Calculated properties

With DFT (PBEsol), we obtain for calcium peroxide (I4/mmm, tetragonal) (remark: doubtful: two programs disagree under PBEsol) a hole mass (harmonic mean over directions) of 1.807 m_e.
With HSEsol, we obtain for Ag2In (Cmcm, orthorhombic) a computed band gap of 0.00 eV.
Calculations on Zr3GaC (Cmcm, orthorhombic) with DFT (r2SCAN) yield a formation energy of -0.81 eV/atom.
With PET-OMat-S (machine-learned potential), we obtain for BeMg2SSe2 (Imm2, orthorhombic) a volume of 22.2 Å³/atom.
Calculations on La2FeRuAl6 (P4/mmm, tetragonal) (2 + 2 superlattice) with DFT (r2SCAN) yield a density of 4.963 g/cm³, a mean distance to the nearest neighbour of 2.497 Å, a lattice constant a of 4.641 Å, a lattice constant c of 18.53 Å, a mean distance from Ru to its 6 nearest neighbours of 2.340 Å and a mean distance from Fe to its 6 nearest neighbours of 2.299 Å.
Calculations on HfZrTi2Se2Te6 (Pm, monoclinic) (1 + 1 superlattice) with r2SCAN+D3(BJ) yield a density of 6.433 g/cm³, a mean distance to the nearest neighbour of 2.695 Å, a lattice constant a of 6.612 Å, a lattice constant b of 3.817 Å, a lattice constant c of 13.18 Å and a β of the conventional cell of 90.05 °.
Calculations on BaSiGe (P2/m, monoclinic) (1 + 1 superlattice) with DFT (LDA) yield a computed band gap of 0.00 eV.
With DFT (LDA), we obtain for HfTiO (P2/c, monoclinic) (2 + 2 superlattice) a density of states within about 0.4 eV of the Fermi level of 0.371 states/eV per atom.
With rev-vdW-DF2, we obtain for Cu3Ag3Al2 (Pmm2, orthorhombic) (1 + 1 superlattice) a computed band gap of 0.00 eV.
Calculations on SnGeS2 (Pmc21, orthorhombic) (1 + 1 superlattice) with r2SCAN+rVV10 yield a density of 4.687 g/cm³, a mean distance to the nearest neighbour of 2.470 Å, a lattice constant a of 3.777 Å, a lattice constant b of 4.440 Å, a lattice constant c of 10.79 Å and a mean distance from Sn to its 3 nearest neighbours of 2.650 Å.
Calculations on BaLiAs (Cmcm, orthorhombic) with DFT (LDA) yield an electron effective mass of 0.16 m_e.
With DFT (r2SCAN), we obtain for YLuNi4Sb2 (P-6m2, hexagonal) (1 + 1 superlattice) a density of 9.018 g/cm³, a mean distance to the nearest neighbour of 2.636 Å, a lattice constant a of 4.256 Å, a lattice constant c of 8.710 Å, a mean distance from Y to its 14 nearest neighbours of 3.070 Å and a mean distance from Lu to its 14 nearest neighbours of 3.018 Å.